Calculated properties

With DFT (PBE), we obtain for the (11-20) surface plane of titanium monoaluminide (TiAl) in P-6m2 (8.6 Å film) a mean distance to the nearest neighbour of 2.742 Å, a distance between the film's outermost nuclei of 7.087 Å and a shortest distance between two atoms of 2.712 Å. With DFT (PBE), we obtain for hcp copper(0001) surface in P6₃/mmc (10.6 Å film) a mean distance to the nearest neighbour of 2.563 Å, a distance between the film's outermost nuclei of 8.412 Å and a shortest distance between two atoms of 2.563 Å. Calculations on Ca₂VN₃(0 0 1) surface in C2/c (11.5 Å film) with DFT (PBEsol) yield a mean distance to the nearest neighbour of 1.965 Å, a distance between the film's outermost nuclei of 10.47 Å and a shortest distance between two atoms of 1.704 Å. Calculations on the (11-20) surface of AlBSb2 in R3m (6.0 Å film) with r2SCAN meta-GGA yield a mean distance to the nearest neighbour of 2.256 Å, a distance between the film's outermost nuclei of 4.831 Å and a shortest distance between two atoms of 1.725 Å.